DFT results

According to r2SCAN ΔSCF, a Zn atom (neighbours O at 1.91, 1.99, 2.04 and 2.13 Å; nearest metal Ga at 2.91 Å; 2.12 Å from the defect) at an O vacancy (charge +2; the missing O was bonded to 2 In and 2 Zn; nearest metals Zn at 2.1 Å, In at 2.3 Å, In at 2.4 Å, Zn at 2.6 Å and Ga at 3.2 Å) in amorphous InGaZnO4 (remark: not checked against measurements; a learned potential made the glass; without the cell's charged background, about 0.2 eV higher per unit of positive charge) has a Zn 2p core-level binding energy shift relative to the Zn average in the defect-free film of 0.57 eV.